First-principles data

Formula; Space group; Method; Remark; Mixing energy relative to Y3TaO7 and Y3NbO7 in the C2221 structure [meV/atom]
ordered Y3Ta0.5Nb0.5O7; C2, monoclinic; HSE06; doubtful: it includes the strain energy of another functional's geometry; -0.018